DFT results

According to optB88-vdW//r2SCAN+rVV10, the reaction Ru(tmm)(CO)3 → Ru(tmm)(CO)2* + CO* (Ru(tmm)(CO)3 = tricarbonyl(trimethylenemethane)ruthenium) at a full inhibitor layer of iodoethane (bound by EtI → C2H5* + I*; 2.7 per nm²), less one molecule per cell, on pristine Cu(111) (1.48 nm² surface unit cell) (remark: not checked against measurements; the inhibitors move aside, over an unknown barrier) has a transition-state energy (relative to the separated reactants) of -0.18 eV, an activation barrier (from the adsorbed state) of 0.66 eV, a shift of the transition-state energy by the inhibitor (inhibited less uninhibited surface, each at its best site) of -0.14 eV and a reaction energy (from the separated reactants to the adsorbed products) of -0.78 eV. According to harmonic transition-state theory on RPBE//rev-vdW-DF2, CH<sub>3</sub>NHC(a) → CH<sub>3</sub>NC(a) + H(a) on the Rh(111) facet has a log10 of the forward rate constant in s⁻¹ (200 °C) of -0.9, a log10 of the forward rate constant in s⁻¹ (300 °C) of 1.5, a log10 of the forward rate constant in s⁻¹ (400 °C) of 3.2 and a log10 of the backward rate constant in s⁻¹ (300 °C, per site at unit coverages) of 2.2. At the RPBE on r2SCAN+rVV10 geometries level, a single chromium atom on free-standing graphene with a V2(555-777) defect (remark: the same calculation in r2SCAN+rVV10 missed its lab check) shows a binding energy (at its deepest site, against the free atom, positive if bound) of 1.08 eV, an energy relative to the free atom (at the transition state for passing through) of 2.08 eV, an energy relative to an adatom on the pristine sheet (at its deepest site) of -1.12 eV and an energy relative to an adatom on the pristine sheet (at the transition state for passing through) of 2.04 eV. At the transition-state theory on r2SCAN+rVV10 level, the reaction C2H4(g) → C2H4* (addition to dangling bonds; one C atom bonds to each site) at neighbouring atoms of two dimers in one row (bare Ge and bare Ge) on clean (001) surface of silicon with 2×1 periodicity (surface cell area 2.36 nm²) (remark: this method missed its lab check on barriers; a state with two lone dangling bonds may have a lower, spin-polarized form) shows a log10 of the rate constant of crossing the barrier in s⁻¹ (from the adsorbed state, 800 °C) of 11.3 and a log10 of the rate constant of crossing the barrier in s⁻¹ (from the adsorbed state, 1000 °C) of 11.5. At the r2SCAN+rVV10//rev-vdW-DF2 level, atomic oxygen adsorbed on ruthenium (0001) (remark: the same calculation in rev-vdW-DF2 missed its lab check) shows a formation energy (against H2O(g) and H2(g)) of -0.72 eV. According to r2SCAN ΔSCF, an O atom (neighbours Zn at 1.96 Å (which has 3 O), In at 2.09 Å (5 O), In at 2.12 Å (5 O); 3.19 Å from the defect) at interstitial H (charge -1; as H on metal; nearest metals Zn at 1.6 Å, Zn at 1.7 Å, Ga at 3.7 Å, In at 3.8 Å and Zn at 3.9 Å) in amorphous InGaZnO<sub>4</sub> with a low mass density of 4.75 g cm⁻³ (remark: not checked against measurements; a learned potential made the glass; usually not the lowest form at this charge; includes a lasting rearrangement of the glass; without the cell's charged background, about 0.2 eV higher per unit of positive charge) has a core-level O 1s binding-energy shift (relative to its element's mean in the defect-free film) of -0.94 eV. At the r2SCAN molecular dynamics level, the O primary knock-on atom (PKA) in SiO<sub>2</sub> (α-quartz structure, PKA coordinated by 2 Si, 180-atom supercell, T = 0 K, recoil direction ~3° from [11-20] and 22° from the direction to a bonded neighbor, impact parameter 0.3 Å to the O atom 4.9 Å ahead, single trajectory at a PKA energy of 39.1 eV) shows a potential energy over the perfect crystal's (at 27.45 fs) of 21.02 eV, a potential energy over the perfect crystal's (at 41.8 fs) of 26.49 eV, a potential energy over the perfect crystal's (at 63.34 fs) of 26.93 eV, a potential energy over the perfect crystal's (at 93.04 fs) of 24.51 eV, a potential energy over the perfect crystal's (at 138.47 fs) of 22.63 eV and a potential energy over the perfect crystal's (at 207.78 fs) of 21.76 eV. According to HSE06 on r2SCAN+rVV10 geometries, AlN:Zn,Si (8.33 and 8.33 cat%, respectively), layered hexagonal structure with the layers fixed flat (wz (0001) in-plane lattice, ε<sub>∥</sub> = -2%, 1 SQS, Al<sub>40</sub>Zn<sub>4</sub>Si<sub>4</sub>N<sub>48</sub>) (remark: this method missed its lab check) has a theoretical band gap (counting any defect levels) of 4.49 eV. At the RPBE//r2SCAN+rVV10 level, the initially bare (110) surface of rutile TiO<sub>2</sub> after exchanging 2.6 oxygen atoms per square nanometer for 2 bromine atoms apiece (surface unit cell of 1.15 nm²) (remark: a rebuilt layer, which a real surface needn't reach; sensitive to the slab's thickness) shows a shift of the vacuum level from the unmodified surface (against the potential deep in the slab) of 0.78 eV. At the optB88-vdW//rev-vdW-DF2 level, surface decomposition of SiHCl<sub>3</sub>* to SiCl<sub>3</sub>* + H* on the Si termination of Mo<sub>3</sub>Si(110) (remark: the same calculation in rev-vdW-DF2 missed its lab check; the saddle is mainly another motion than the bond's breaking) shows an activation barrier from the adsorbed reactant of 0.02 eV and an energy of the transition state relative to the gas-phase reactant of -0.54 eV. At the TASK on r2SCAN+rVV10 geometries level, MoS<sub>2</sub> (2H polytype, P63/mmc) containing 7.7×10²⁰ Ta atoms per cm³ on 4.17% of its Mo lattice sites (layered bulk, periodic dopants (q = 0), undoped r2SCAN+rVV10 cell, w/o SOC) (remark: not checked against measurements) shows a Fermi level below the valence band edge (undoped host with as many holes in rigid bands) of 0.400 eV and a density of states at the Fermi level (undoped host with as many holes in rigid bands) of 3.2e+21 per eV per cm³. At the r2SCAN + harmonic transition-state theory level, migration of the bromine interstitial in Mo (space group Im-3m, #229) (remark: not checked against measurements; the small cell strains the interstitial, raising its energy; the small cell strains the saddle, raising its energy; rough, as the barrier is comparable to kT; most of the impurity would be trapped at vacancies, so a measured diffusivity would be lower) shows a log10 of the diffusivity in m²/s (100 °C) of -8.5, a log10 of the diffusivity in m²/s (400 °C) of -8.3, a log10 of the diffusivity in m²/s (800 °C) of -8.2, an activation energy of diffusion (Arrhenius slope at 400 °C) of 0.04 eV and a log10 of the diffusion prefactor D0 in m²/s (400 °C) of -8.1. At the one-shot HSE06 on r2SCAN+rVV10 orbitals and geometries level, a free-standing (101)-cut membrane of rutile-structured SnO<sub>2</sub> (P42/mnm) comprising 6 cationic layers (1 O replaced by 2 F apiece on each surface per 27 Å² cell) (remark: not checked against measurements; a one-shot gap may be too wide; the k-mesh can miss a band edge) shows an electron affinity (from the bulk band edge, mean of both faces) of 7.12 eV. At the DFT-r2SCAN level, the zirconium-hydrogen pair (Zr<sub>Hf</sub>–H<sub>i</sub>) in monoclinic HfO<sub>2</sub> (total magnetization (μB): 1 for q = 0, 0 for q = -1, metastable minimum for q = -1) (remark: one charge is never the lowest (negative U); one charge would lose its carrier to a band; the host also self-traps holes; such values missed their lab check) shows an emission width at 0 K (hole capture at charge -1) of 0.46 eV. According to ωB97M-V/SMD//B3LYP-D4, the intermediate in the aqueous oxidation of the Si-Si bond of Si(SiH3)F2-SiH3 (a cluster model of silicon) by H2O2 (3 further explicit waters, etchant at 1 mol/L, multistep oxidation; at this point: adduct) has a Si-Si Wiberg bond order (bond to the leaving group) of 0.89, an intrinsic atomic orbital charge on the central Si of 1.16 e, an intrinsic atomic orbital charge on the leaving Si of 0.31 e and a Si-O Wiberg bond order (new bond) of 0.47. According to DFT-r2SCAN, a Ga atom (bonded to 5 O; 3.39 Å from the defect) at interstitial H (charge -1; as H on metal; nearest metals Ga at 1.6 Å, Ga at 2.5 Å, In at 2.7 Å, Ga at 2.9 Å and Ga at 3.4 Å) in amorphous In-Ga-Zn-O (In:Ga:Zn = 1:4:1) (remark: not checked against measurements; a learned potential made the glass; usually not the lowest form at this charge; without the cell's charged background, about 0.2 eV higher per unit of positive charge; with the core hole its sign may differ) has an initial-state Ga 1s binding-energy shift (relative to its element's mean in the defect-free film) of -0.34 eV and an initial-state Ga 1s binding-energy shift (relative to the same atom without the defect) of 0.01 eV. At the ωB97M-V//ωB97X-D3(BJ) level, electron-impact cracking of SnF<sub>3</sub>(NH<sub>2</sub>) gas to SnF<sub>3</sub>⁺ + NH<sub>2</sub> + 2e⁻ (remark: not checked against measurements) shows a thermochemical threshold energy at 0 K of 13.25 eV. According to RPBE ΔSCF on r2SCAN+rVV10 geometries, a C atom (in C8H21N2Si; bonded to 2 H, N and C; one of 4 alike) of reacted SiH2(NEt2)2 (split into C8H21N2Si (on Co and Si) and H (on Co)) on uncovered (111) face of CoSi<sub>2</sub> with a terminal silicon–cobalt–silicon trilayer (0.91 nm⁻² coverage) (remark: its lab check passed, but had no case like this; other products may be lower) has a core-level C 1s binding energy (from the Fermi level, calibrated to one measured line) of 285.95 eV. According to HSE06 on r2SCAN geometries, an In atom (neighbours O at 2.13, 2.15, 2.15, 2.20, 2.22 and 2.42 Å; nearest metal Zn at 3.02 Å; 4.27 Å from the defect) at an O vacancy (charge +1; the missing O was bonded to 1 In, 1 Ga and 2 Zn; nearest metals Zn at 1.8 Å, Zn at 1.8 Å, In at 2.6 Å, Ga at 2.9 Å and Zn at 3.5 Å) in amorphous In-Ga-Zn-O (In:Ga:Zn = 5:1:6) (remark: not checked against measurements; a learned potential made the glass; it may ionize in a larger cell; this method's Ga and In couplings were 30 to 70% too small in two measured radicals; the isotropic part lacks core polarization; this form is never the stable one in HSE06) has an isotropic ¹¹⁵In hyperfine coupling of 68.1 MHz, a principal ¹¹⁵In hyperfine value (smallest in size) of 67.7 MHz, a principal ¹¹⁵In hyperfine value (middle in size) of 67.8 MHz and a principal ¹¹⁵In hyperfine value (largest in size) of 68.8 MHz. According to ωB97M-V//PBE0-D3(BJ), the gas-phase reaction PdCl2(cod) → PdCl2 + cod (cod: 1,5-cyclooctadiene) (remark: not checked against measurements; unsure, as CCSD(T) disagrees; spin-orbit coupling is treated only roughly) has a bond dissociation enthalpy at 298 K of 263.3 kJ/mol, a Gibbs energy of reaction at 298 K and 1 bar of 205 kJ/mol, a Gibbs energy of reaction at 500 K and 1 bar of 166 kJ/mol and a Gibbs energy of reaction at 700 K and 1 bar of 128 kJ/mol. According to HSE06 ΔSCF on r2SCAN geometries, an In atom (with a share of the trapped electrons; neighbours O at 2.26, 2.32, 2.47 and 2.51 Å; nearest metal Ga at 3.12 Å; 3.08 Å from the defect) at interstitial H (charge -1; as a hydroxyl; nearest metals Zn at 2.4 Å, In at 2.5 Å, In at 2.6 Å, In at 2.9 Å and In at 3.1 Å) in amorphous In-Ga-Zn-O (In:Ga:Zn = 5:1:3) (remark: not checked against measurements; a learned potential made the glass; it may ionize in a larger cell; metals trap two of the electrons, and in HSE06 such forms are almost never as stable as charge +1; includes a lasting rearrangement of the glass; without the cell's charged background, about 0.2 eV higher per unit of positive charge) has a core-level In 3d binding-energy shift (relative to its element's mean in the defect-free film) of -0.57 eV. At the DFT-HSE06 level, a Si dangling bond (backed by three O) near the interface of SiO2 on the polar faces of 4H-SiC (4.6 Å into the amorphous SiO2 from interface 1, the Si face, (0001), of 4H-SiC against SiO2, total charge 0, reaction: Si• + H2O → Si-OH + H) (remark: one path at one site in one model; not checked against measurements) shows an energy of the initial state relative to the neutral dangling bond alone and H2O in the gas of -0.06 eV and an energy of the final state relative to the neutral dangling bond alone and H2O in the gas of -0.52 eV. At the rev-vdW-DF2 level, hexafluoroacetylacetone (enol) adsorbed on Co(0001), with a full layer of H in fcc hollows (coverage 1.19 per nm², intact) (remark: not checked against measurements) shows an adsorption energy (negative if bound) of -0.53 eV. According to r2SCAN+rVV10, the reaction N-SiH2(NEt2)* + H → N-SiH(NEt2)* + H2 (hydrogen abstraction by a radical; following N-H* + SiH2(NEt2)2 → N-SiH2(NEt2)* + HNEt2; the grafted Si is bonded to one NH of the surface) on β-phase Si<sub>3</sub>N<sub>4</sub>(0001) at coverages of 6.0 NH<sub>2</sub> nm⁻² and 6.0 NH nm⁻² (1.50 nm² surface cell) has a highest occupied level of the slab (before the step, relative to vacuum) of -4.36 eV, a lowest unoccupied level of the slab (before the step, relative to vacuum) of -0.60 eV, a highest occupied level of the slab (after the step, with any gaseous product gone, relative to vacuum) of -3.78 eV and a lowest unoccupied level of the slab (after the step, with any gaseous product gone, relative to vacuum) of -1.72 eV. At the PBE0-D3(BJ) level, the gas-phase reaction Nb(OMe)5 → NbH(OMe)4 + HCHO (remark: not checked against measurements; the saddle lies below the separated products) shows an activation enthalpy at 298 K (one step) of 201.9 kJ/mol and an activation entropy at 298 K and 1 bar (one step) of 6 J/(mol K). According to CCSD(T)//ωB97X-D3(BJ), electron-impact cracking of FeH(CO) gas to FeH⁺ + CO + 2e⁻ (remark: not checked against measurements; a large triples correction) has a thermochemical threshold energy at 0 K of 8.93 eV. At the LAK + Boltzmann transport with a constant relaxation time level, Hf2Al (space group I4/mcm) (r2SCAN structure) (remark: the same calculation in r2SCAN missed its lab check on Hall coefficients for a constant mean free path; so anisotropic that a polycrystal's value can lie far from the mean) shows an ordinary weak-field Hall coefficient at 295 K (negative if electron-like) (field along a) of 1.25 ×10⁻¹⁰ m³/C, an ordinary weak-field Hall coefficient at 295 K (negative if electron-like) (field along c) of 7.01 ×10⁻¹⁰ m³/C and an ordinary weak-field Hall coefficient at 295 K (negative if electron-like) (averaged over directions) of 3.17 ×10⁻¹⁰ m³/C. At the transition-state theory on rev-vdW-DF2//r2SCAN+rVV10 level, the reaction Hf(OiPr)4 → Hf(OiPr)3* + OiPr* (Hf(OiPr)4 = tetraisopropoxohafnium) at a full inhibitor layer of butanethiol (bound by BuSH → C4H9* + S* + ½ H2; 2.7 per nm²) on pristine W(110) (surface cell area 1.48 nm², p = 10 Pa) (remark: not checked against measurements; an unconfirmed saddle; the inhibitors move aside, over an unknown barrier; with estimated vibrations) shows a log10 of the reverse rate constant in s⁻¹ (250 °C) of 2.3. At the DFT-r2SCAN level, NiAs-type CuSn (space group P6<sub>3</sub>/mmc, #194) (relaxed using the r2SCAN functional) shows a ballistic conductance per area (across the (0001) plane) of 0.808 ×10¹⁵ S/m², a ballistic conductance per area (across the (10-10) plane) of 0.843 ×10¹⁵ S/m², a ballistic conductance per area (across the (11-20) plane) of 0.845 ×10¹⁵ S/m² and a ballistic conductance per area (across the (10-11) plane) of 0.815 ×10¹⁵ S/m². At the DD-PBE0 on HSE06 geometries level, the vacancy-vacancy pair (V<sub>La</sub>–V<sub>O</sub>) in hexagonal La<sub>2</sub>O<sub>3</sub> (space group P-3m1, #164) (charge -2, spin 1/2, on the O site with 4 La at a mean 2.39 Å, about Cs symmetry, nucleus: La with 6 O at 2.35 to 2.66 Å, 4.02 Å from the atom with the most spin, mean of 2 alike) (remark: the isotropic part lacks core polarization) shows an isotropic ¹³⁹La hyperfine coupling a of 265 MHz and an axial ¹³⁹La hyperfine coupling b (A∥ = a + 2b) of 25.6 MHz. According to rev-vdW-DF2, Mo/N-terminated β-Mo<sub>2</sub>N(001) with adsorbed Mo(NH)F (remark: this method missed its lab check) has a formation energy (against Mo(s), HF(g), NH3(g) and H2(g)) of -1.44 eV. According to ωB97M-V//ωB97X-D3(BJ), the reaction AsOCl(g) → AsCl(g) + O(g) (remark: not checked against measurements) has a bond dissociation energy at 0 K of 5.12 eV.